{"formula": "Ga3O3(PO4)", "sg": "R3m", "case": "(11-23) surface", "xc": "r2SCAN+rVV10", "remark": "may be polar", "surface energy γ [J/m²]": 1.6}
{"formula": "CaPd₄P₃ (calcium palladium phosphide)", "sg": "No. 123", "xc": "r²SCAN", "formation energy [eV atom⁻¹]": -0.7}
{"formula": "Ag₂WSe₄ (silver tungsten selenide)", "sg": "No. 121", "xc": "r2SCAN+rVV10", "calculated electronic band gap [eV]": 1.2}
{"formula": "LiBiBr₄ (lithium bismuth bromide)", "sg": "No. 12", "xc": "r2SCAN+D4", "magnetic moment per atom [μB per atom]": 0.0}
{"formula": "As1 La1 Ni2 Sb1", "sg": "No. 129", "case": "(100) face, nonmagnetic calculation", "xc": "r²SCAN", "work function [eV]": 4.0}
{"formula": "Y₂N (yttrium nitride)", "sg": "No. 166", "xc": "r2SCAN+D4", "shear modulus [GPa]": 31, "E [GPa]": 83}
{"formula": "Hg₇Cd₂₄AuTe₃₂ (mercury cadmium gold telluride)", "sg": "No. 215", "xc": "r2SCAN+rVV10", "magnetic moment per atom [μB per atom]": 0.0}
{"formula": "PbHf₂O₅ (lead hafnium oxide)", "sg": "No. 65", "case": "(130) face", "xc": "r²SCAN", "remark": "perhaps lowered by a distortion", "surface energy γ [J/m²]": 0.8}
{"formula": "Al2SeO6", "sg": "Pnnm", "case": "start: r²SCAN", "xc": "G₀W₀@r2SCAN", "minimum direct G0W0 band gap (r2SCAN starting point) [eV]": 5.95, "smallest vertical gap minus band gap by single-shot GW on r2SCAN orbitals [eV]": 0.00}
{"formula": "CsGaSe₃ (cesium gallium selenide)", "sg": "No. 14", "xc": "r2SCAN+rVV10", "magnetic moment per atom [μB per atom]": 0.0}
{"formula": "Al1 Cu2 Ga1 S3 Se1", "sg": "No. 1", "xc": "HSE06 with spin-orbit coupling where it matters, averaged at 300 K, over all directions", "average hole effective mass (HSE06) [m_e]": 0.82}
{"formula": "ordered Sb₂Se₂.₆₂₅S₀.₃₇₅", "sg": "No. 2", "case": "Coᵢ defect", "xc": "the study of a defect in DD-RSH-CAM (on r2SCAN+rVV10's structures)", "DD-RSH-CAM donor transition level below the conduction band minimum [eV]": 0.22, "DD-RSH-CAM energy separation between the deepest defect level and the nearer of the VBM and CBM [eV]": 0.41}